Calculations on a neutral native cadmium interstitial (Cdᵢ) in Mg₂Cd₂Se₃Te (Cm) (supercell size: 32 atoms, reference: pure elements) with PBEsol yield an E_form of 2.06 eV. With HSE06, we obtain for a neutral indium monovacancy (V_{In}) (site 2 of 4) in EuAg₄In₈ (C2/m) (supercell size: 26 atoms, reference: pure elements) (remark: doubtful: it includes the strain energy of another functional's geometry) an E_form of 0.36 eV. With r2SCAN, we obtain for a (100)-oriented surface of Fr₂AgAuCl₆ (I4/mmm) (t_film = 3.6 Å) a CBM depth below vacuum of 4.93 eV. Calculations on a (110)-oriented surface of PtIn₅ (I4/mcm) (t_film = 3.5 Å) with HISS (remark: doubtful: it includes the strain energy of another functional's geometry) yield a surface energy σ of 0.67 J m-2. With MACE-MPA-0 (machine-learned potential), we obtain for a neutral barium monovacancy (V_{Ba}) in Ba₂SrUO₆ (R-3) (supercell size: 30 atoms, reference: pure elements) an E_form of 7.06 eV. Calculations on Mg4Pt2GaSi (P-6m2) with optB88-vdW yield a mean density of states in a window of roughly ±0.4 eV centred on EF of 0.177 states/eV per atom. Calculations on a (001)-oriented surface of aragonite calcium carbonate (t_film = 4.0 Å) with MS-PBEl (remark: doubtful: it includes the strain energy of another functional's geometry) yield a surface energy σ of 0.52 J m-2. Experimentally, CaCO3 (R-3c) has a surface energy of 0.23 J/m² (single crystal, solid-vapour). Calculations on a neutral Ir vacancy (site 4 of 4) in Nb2Ir9Rh (P4/mmm) (48-atom cell) with r2SCAN yield a mean density of states in a window of roughly ±0.4 eV centred on EF of 0.772 states/eV per atom. With MS-PBEl, we obtain for a neutral As-on-Nb antisite in BaNbAs (P4/nmm) (24-atom cell, from the pure elements) (remark: doubtful: it includes the strain energy of another functional's geometry) an E_form of 0.52 eV. With HSE06, we obtain for a (111)-oriented surface of cubic rubidium hexaiodopalladate (t_film = 12.8 Å) a computed min. direct gap of 0.895 eV. With r2SCAN, we obtain for Zn₃SiGe₂C₃S₃ (P31m) a V/N of 14.7 A^3/atom. With HSE06, we obtain for Y₂PdGa₇ (P-4m2) a mean density of states in a window of roughly ±0.4 eV centred on EF of 0.248 states/eV per atom. With r2SCAN+D3(BJ)+SOC, we obtain for a (100)-oriented surface of BaCaSb (P4/nmm) (t_film = 7.4 Å) an E_vac − EF of 2.79 eV. Calculations on AlTaNbW5 (Pm) with PBEsol yield a K0 of 257 GPa. Calculations on Ag substituting for Pt (next to 4 Mn and 8 Pt) in YMnPt6 (P4/mmm) (1 in 24) with PBEsol yield a substitution energy of 0.69 eV. With PBEsol, we obtain for the (110) surface of LiAlSe2 (I-42d) (6.2 Å film) a CBM depth below vacuum of 3.62 eV.